Calculated properties

## LiVMoS4 (Pmma)
DFT-r2SCAN results
enthalpy of formation: -1.18 eV atom⁻¹

## UAl₂₆B₅₄ (P6/mmm), no spin
DFT-r2SCAN results
mass density: 3.60 g/cm3
energy of cohesion: 5.38 eV atom⁻¹
N(E_F): 0.199 per eV per atom

## RbBaZrNbO₆ (R-3m)
DFT-r2SCAN results
volume: 14.1 Å^3/atom

## FrScTe₂ (C2/c), (110) face
DFT-r2SCAN results
surface energy: 0.27 J m⁻²

## GaB₄As₅ (I-4)
r²SCAN+rVV10 results
volume: 15.1 Å^3/atom

## AgO (I41/a)
DFT-r2SCAN results
electronic part of the relative permittivity at the r²SCAN level: 17.76

## AgAu2TaSe4 (P-42m)
r²SCAN+rVV10 results
incompressibility: 30 GPa

## Ni₃Ga₂GeSi₃ (P3m1)
DFT-r2SCAN results
mass density: 6.29 g/cm3
E_hull (compound itself excluded from the hull): 60 meV atom⁻¹
energy of cohesion: 4.47 eV atom⁻¹
N(E_F): 0.23 per eV per atom